{"formula": "hcp Cu", "sg": "#194", "case": "(11-20) slab, 3.8 Å film", "experiment": "Cu (Fm-3m): mean surface energy = 1.78 J/m²", "xc": "PBE", "γ_surf [J m-2]": 1.5}
{"formula": "MoN", "sg": "#194", "case": "neutral nitrogen vacancy (V_N), 32-atom cell", "xc": "LDA", "density of states within about 0.4 eV of the Fermi energy [states/eV per atom]": 0.431}
{"formula": "ordered PbS0.875Se0.125", "sg": "#10", "case": "antimony at the lead position (Sb_Pb) (site 4 of 4), 6.25% Sb", "xc": "r²SCAN", "length of lattice vector a [angstrom]": 7.323, "b-axis lattice constant [angstrom]": 4.265, "lattice constant c [angstrom]": 14.08, "average distance from the dopant site to its 6 nearest neighbors [angstrom]": 2.897, "change in average atomic volume [%]": 0.246}
{"formula": "half-Heusler ScAuSn", "sg": "F-43m", "case": "(110) surface, 11.5 Å film", "xc": "HSE06", "computed energy gap [eV]": 0.0}
{"formula": "TiSe", "sg": "#62", "case": "(010) slab, 6.8 Å film", "xc": "PBEsol", "density of states within about 0.4 eV of the Fermi energy [states/eV per atom]": 0.952}
{"formula": "TiMoS2Se2", "sg": "P3m1", "xc": "rev-vdW-DF2", "density of states within about 0.4 eV of the Fermi energy [states/eV per atom]": 0.307}
{"formula": "SnCdCu2", "sg": "#187", "xc": "MACE-MPA-0 (machine-learned potential)", "Voigt–Reuss–Hill shear modulus [GPa]": 15.30, "Hill-averaged Young's modulus [GPa]": 42.66, "elastic constant C11 [GPa]": 81.34, "elastic constant C12 [GPa]": 68.52, "elastic constant C13 [GPa]": 48.82, "elastic constant C33 [GPa]": 111.0}
{"formula": "Ba2SrCaTi4O12", "sg": "I4/mmm", "xc": "MACE-MPA-0 (machine-learned potential)", "E_form [eV atom⁻¹]": -3.2}
{"formula": "ordered Sn0.2Ge0.2Si0.6", "sg": "#160", "case": "neutral silicon vacancy (V_Si) (site 5 of 6), 30-atom cell", "xc": "PBEsol", "density of states within about 0.4 eV of the Fermi energy [states/eV per atom]": 0.225}
{"formula": "ZrOSe", "sg": "P213", "case": "(001) surface, 11.6 Å film", "xc": "LDA", "remark": "doubtful: it includes the strain energy of another functional's geometry", "γ_surf [J m-2]": 1.4}
{"formula": "ordered PdGe0.5Si0.5", "sg": "#11", "case": "(010) slab, 6.9 Å film", "xc": "PET-OMat-S (machine-learned potential)", "γ_surf [J m-2]": 1.0}
{"formula": "Al2ScGa3N6", "sg": "#157", "case": "lead at the gallium position (Pb_Ga), 16.7% Pb", "xc": "PBE", "length of lattice vector a [angstrom]": 5.720, "lattice constant c [angstrom]": 5.247, "average distance from the dopant site to its 4 nearest neighbors [angstrom]": 2.315, "change in average atomic volume [%]": 4.945}
{"formula": "Sn3SiGe4", "sg": "Cm", "case": "neutral Sn vacancy (site 3 of 3), 32-atom cell", "xc": "WC", "remark": "doubtful", "net magnetic moment of the simulation cell (spin only) [μ_B]": 0.324, "maximum spin magnetic moment on a single atom [μ_B]": 0.081}
{"formula": "Ta2PdS6", "sg": "C2/m", "case": "sheet, 1 layer", "xc": "rev-vdW-DF2", "workfunction [eV]": 5.7}
{"formula": "NbCo3", "sg": "P63/mmc", "case": "(0001) surface, 4.1 Å film", "xc": "PBE", "average nearest-neighbor distance [angstrom]": 2.439, "slab thickness d between the centres of the outermost atoms [angstrom]": 1.978, "shortest interatomic distance [angstrom]": 2.439}
{"formula": "Zr4TaNbW2C8", "sg": "P-1", "xc": "SevenNet-l3i5 (machine-learned potential)", "mean atomic volume [Å^3/atom]": 12}
{"formula": "ordered Mg0.5Zn0.5Se", "sg": "#123", "case": "arsenic at the selenium position (As_Se) (next to 4 Mg and 2 Zn), 1 in 16", "xc": "PBE", "density of states within about 0.4 eV of the Fermi energy [states/eV per atom]": 0.225}
{"formula": "LaBN2", "sg": "#2", "case": "neutral boron vacancy (V_B) (site 1 of 3), 24-atom cell", "xc": "HSE06@PBE", "computed largest energy gap near the Fermi level [eV]": 1.604, "computed HOMO-LUMO gap [eV]": 0.569, "net magnetic moment of the simulation cell (spin only) [μ_B]": 1, "maximum spin magnetic moment on a single atom [μ_B]": 0.117}
{"formula": "Rh2Ru5", "sg": "#12", "case": "iridium at the rhodium position (Ir_Rh), 1 in 10", "xc": "PET-MAD-S 1.6 (machine-learned potential)", "substitution energy E_sub [eV]": -0.2}
{"formula": "ordered AlP0.5Sb0.5", "sg": "#156", "case": "(11-20) slab, 8.2 Å film", "xc": "PBEsol", "γ_surf [J m-2]": 0.6}
{"formula": "Ga8Al2As3PSb6", "sg": "P1", "xc": "PBE", "average distance from P to its 4 nearest neighbors [angstrom]": 2.444}
{"formula": "Zn2MgO3", "sg": "#44", "case": "(010) slab, 9.7 Å film", "xc": "PBE", "CBM depth below vacuum [eV]": 4.5}
{"formula": "Cu2Co", "sg": "#139", "case": "(001) slab, 22.0 Å film", "xc": "LDA", "remark": "doubtful: it includes the strain energy of another functional's geometry", "γ_surf [J m-2]": 2.1}
{"formula": "MgZnBr4", "sg": "C2/m", "case": "sheet, 2 layers", "xc": "LDA", "ionization potential [eV]": 7.4}
{"formula": "ordered GeTe0.25S0.75", "sg": "#221", "xc": "PBEsol", "crystallographic density Dx [g/cm³]": 5.106, "average nearest-neighbor distance [angstrom]": 2.755, "length of lattice vector a [angstrom]": 5.510, "average distance from S to its 6 nearest neighbors [angstrom]": 2.755, "average distance from Te to its 6 nearest neighbors [angstrom]": 2.755}
{"formula": "AlGa2As3", "sg": "#36", "case": "(010) slab, 10.4 Å film", "xc": "HSE06@PBE", "ionization potential [eV]": 5.4}
{"formula": "hcp Ru", "sg": "#194", "case": "(10-10) slab, 4.7 Å film", "xc": "PBE", "density of states within about 0.2 eV of the Fermi energy [states/eV per atom]": 1.529}
{"formula": "Zn2Cd4TeS5", "sg": "#5", "xc": "Stillinger-Weber (force field)", "mean atomic volume [Å^3/atom]": 25}
{"formula": "ordered W0.5Mo0.5S2", "sg": "#187", "case": "antimony at the molybdenum position (Sb_Mo), under +2.25% of biaxial strain in the (0001) plane, 11.1% Sb", "xc": "PBE+D3(BJ)", "length of lattice vector a [angstrom]": 3.223, "lattice constant c [angstrom]": 11.99, "average distance from the dopant site to its 6 nearest neighbors [angstrom]": 2.547, "change in average atomic volume [%]": -0.342}
{"formula": "Ga2Al2PAs3", "sg": "#38", "xc": "r²SCAN", "remark": "doubtful: it includes the strain energy of another functional's geometry", "mixing energy relative to Ga4PAs3 and Al4PAs3 in the Amm2 structure [meV per atom]": 3.975}
{"formula": "IrRe3", "sg": "#139", "case": "neutral iridium antisite on the rhenium site (Ir_Re) (site 1 of 2), 32-atom cell, Re-rich", "xc": "r²SCAN", "E_f [eV]": 0.3}
{"formula": "rhombohedral BN", "experiment": "formation enthalpy = -247.6 kJ/mol (r-BN (rhombohedral), 298 K, derived from measured w-BN to r-BN transformation enthalpy, transformation enthalpy calorimetry)", "xc": "rVV10", "remark": "doubtful: it includes the strain energy of another functional's geometry", "E_form [eV atom⁻¹]": -1.3}